Computed values

A V_In⁰ center (site 4 of 6) in In₃NP₂ (space group Cm, no. 8) (cell size N_atoms = 36) was studied in SCAN+rVV10, where its calculated gap between filled and empty levels equals 0.000 eV.